DFT results

PdAu7 (Fm-3m) / DFT (PBEsol) / density: 18.53 g/cm^3 / mean nearest-neighbour distance: 2.865 Å / lattice parameter a: 8.104 Å / average distance between Au and its 12 nearest neighbours: 2.865 Å / average distance between Pd and its 12 nearest neighbours: 2.865 Å